DFT results

Q: What does r2SCAN, of the electrons alone, at long wavelengths give for orthorhombic LaBiS3 (space group Pnma)?
A: The index of refraction is 2.991 and the birefringence is 0.236.

Q: What does r2SCAN, of the electrons alone, at long wavelengths give for AgPbF3 (space group R3c)?
A: The index of refraction is 1.902 and the birefringence is 0.129.

Q: What does r2SCAN, of the electrons alone give for orthorhombic K2NaGaP2 (space group Ibam)?
A: The index of refraction is 2.402.

Task: estimate the r2SCAN, of the electrons alone, at long wavelengths result for trigonal ScCuAsBr (space group P-3m1).
Answer: index of refraction 3.061 and birefringence 1.077

Q: What does r2SCAN, of the electrons alone, at long wavelengths give for cubic LiRaCl3 (space group Pm-3m)?
A: The index of refraction is 1.780 and the birefringence is 0.000.

Q: What does r2SCAN, of the electrons alone, at long wavelengths give for tetragonal InTiNbO6 (space group P42nm)?
A: The index of refraction is 2.407 and the birefringence is 0.084.

Task: estimate the r2SCAN, of the electrons alone, at long wavelengths result for cubic K2Nb2Si3O12 (space group P213).
Answer: index of refraction 1.841 and birefringence 0.000

Task: estimate the r2SCAN, of the electrons alone, at long wavelengths result for Cs2BiReO6 (space group R3m).
Answer: index of refraction 1.767 and birefringence 0.064

Task: estimate the r2SCAN, of the electrons alone, at long wavelengths result for orthorhombic TlReO4 (space group Cmc21).
Answer: index of refraction 1.819 and birefringence 0.022

Task: estimate the r2SCAN, of the electrons alone, at long wavelengths result for orthorhombic BiCdO2I (space group Cmc21).
Answer: index of refraction 2.244 and birefringence 0.043

Task: estimate the r2SCAN, of the electrons alone, at long wavelengths result for hexagonal Th2(CN2)N2 (space group P63/mmc).
Answer: index of refraction 2.360 and birefringence 0.245

Task: estimate the r2SCAN, of the electrons alone, at long wavelengths result for SrMgZn4P4 (space group C2/m).
Answer: index of refraction 3.217 and birefringence 0.067

Task: estimate the r2SCAN, of the electrons alone, at long wavelengths result for KLi6TaO6 (space group R-3m).
Answer: index of refraction 1.786 and birefringence 0.030

Task: estimate the r2SCAN, of the electrons alone, at long wavelengths result for monoclinic K2Ca3Si3O10 (space group C2/c).
Answer: index of refraction 1.680 and birefringence 0.006

Q: What does r2SCAN, of the electrons alone, at long wavelengths give for rhombohedral Ca3Mg3Te2O12 (space group R3)?
A: The index of refraction is 1.840 and the birefringence is 0.026.

Q: What does r2SCAN, of the electrons alone, at long wavelengths give for PKU-5 (Al4B6O15)?
A: The index of refraction is 1.608 and the birefringence is 0.060.

Q: What does r2SCAN, of the electrons alone give for rhombohedral Cu3TaTe3Se (space group R3m)?
A: The index of refraction is 2.824 and the birefringence is 0.071.

Q: What does r2SCAN, of the electrons alone, at long wavelengths give for rhombohedral NaSbS2 (space group R-3m)?
A: The index of refraction is 2.955 and the birefringence is 0.957.

Task: estimate the r2SCAN, of the electrons alone, at long wavelengths result for rhombohedral HoCu3Br6 (space group R3).
Answer: index of refraction 1.981 and birefringence 0.135

Task: estimate the r2SCAN, of the electrons alone, at long wavelengths result for B2O3 (space group P32).
Answer: index of refraction 1.709 and birefringence 0.002
Experimentally, B2O3 (amorphous) has a refractive index of 1.485 (at 589 nm). Experimentally, B2O3 (hexagonal, P3121) has a size of the birefringence of 0.033.

Task: estimate the r2SCAN, of the electrons alone, at long wavelengths result for orthorhombic Na2CuP (space group Cmcm).
Answer: index of refraction 2.965 and birefringence 1.119

Task: estimate the r2SCAN, of the electrons alone, at long wavelengths result for Ca3BN3 (space group P4/mmm).
Answer: index of refraction 2.210 and birefringence 0.364

Q: What does r2SCAN, of the electrons alone, at long wavelengths give for hexagonal CsZnF3 (space group P63/mmc)?
A: The index of refraction is 1.502 and the birefringence is 0.026.

Task: estimate the r2SCAN, of the electrons alone, at long wavelengths result for pyrite-type OsS2.
Answer: index of refraction 3.830 and birefringence 0.000

Task: estimate the r2SCAN, of the electrons alone, at long wavelengths result for SrCd2As2 (space group P-3m1).
Answer: index of refraction 3.370 and birefringence 0.243

Q: What does PBEsol, of the electrons alone, at long wavelengths give for orthorhombic BaTaNbO6 (space group Pmc21)?
A: The index of refraction is 2.279 and the birefringence is 0.264.

Task: estimate the r2SCAN, of the electrons alone, at long wavelengths result for La3InO6 (space group Cmc21).
Answer: index of refraction 2.052 and birefringence 0.060

Task: estimate the r2SCAN, of the electrons alone, at long wavelengths result for scheelite-type PbWO4 (space group I41/a).
Answer: index of refraction 2.137 and birefringence 0.062
As measured, PbWO4 (I41/a) has a refractive index of 2.3 (single crystal) and a size of the birefringence of 0.08 (stolzite, at 589 nm).

Q: What does r2SCAN, of the electrons alone, at long wavelengths give for rhombohedral KC4N3 (space group R-3c)?
A: The index of refraction is 1.580 and the birefringence is 0.262.

Q: What does r2SCAN, of the electrons alone, at long wavelengths give for trigonal CuScS2 (space group P3m1)?
A: The index of refraction is 3.060 and the birefringence is 0.003.

Q: What does r2SCAN, of the electrons alone give for rhombohedral Li4ZnAs2 (space group R3m)?
A: The index of refraction is 3.081 and the birefringence is 0.080.

Task: estimate the r2SCAN, of the electrons alone, at long wavelengths result for rhombohedral BaGeTe2 (space group R-3m).
Answer: index of refraction 3.324 and birefringence 0.458